{"formula": "ordered Sn0.5Ge0.5O2", "sg": "I41md", "xc": "r²SCAN", "switching barrier upper bound [meV/atom]": 288, "polar well depth upper bound [meV/atom]": 103, "ideal switching field upper bound [MV/cm]": 109, "non-polar reference's energy above the crystal [meV/atom]": 103}
{"formula": "LaTiNbO6", "sg": "Pna21", "xc": "r²SCAN", "switching barrier upper bound [meV/atom]": 50.2, "polar well depth upper bound [meV/atom]": 50.2, "ideal switching field upper bound [MV/cm]": 118, "non-polar reference's energy above the crystal [meV/atom]": 50.2}
{"formula": "V5O12", "sg": "P1", "xc": "r2SCAN+U", "switching barrier upper bound [meV/atom]": 304}
{"formula": "BiMgO2F", "sg": "P4mm", "xc": "r²SCAN", "switching barrier upper bound [meV/atom]": 321, "ideal switching field upper bound [MV/cm]": 52.2, "non-polar reference's energy above the crystal [meV/atom]": 321}